compound  case  theory  remark  reaction energy for separately adsorbed reactants and products [eV]
elementary step H2O* → OH* + H* on EtCp-covered Ir(111) (1.9 EtCp nm⁻²)  lateral cell area: 1.61 nm²  RPBE//rev-vdW-DF2  not checked against measurements  0.14
dissociation step *HCOOH → *HCO + *OH on the (100) facet of Rh  -  r2SCAN+rVV10//rev-vdW-DF2  not checked against measurements  -0.97